Ti diffusion along the Σ3(112)[1-10] symmetric tilt GB in fcc Cu was studied in RPBE (remark: the same calculation in r2SCAN missed its lab check), where its [1-10] diffusion activation energy, migration plus any defect formation equals 1.13 eV, its [11-1] diffusion activation energy, migration plus any defect formation equals 1.51 eV, its activation energy in the easiest direction minus the bulk value equals -0.48 eV and its activation enthalpy of s·δ·Dgb relative to volume diffusion, lowest-energy direction equals -0.64 eV. Within r²SCAN, H diffusion along the Σ3 (110) twist grain boundary in bcc Mo (remark: this method missed its lab check) is found to have a [1-12] diffusion activation energy, migration plus any defect formation of 0.44 eV, a [1-1-1] diffusion activation energy, migration plus any defect formation of 0.45 eV, an activation energy in the easiest direction minus the bulk value of 0.27 eV and an activation enthalpy of s·δ·Dgb relative to volume diffusion, lowest-energy direction of -0.29 eV.